FeCoSn4 (I422) | WC (remark: doubtful: it includes the strain energy of another functional's geometry) | E_form -0.08 eV atom⁻¹
InCdBiCl6 (P312) | r2SCAN+SOC | E_form -1.14 eV atom⁻¹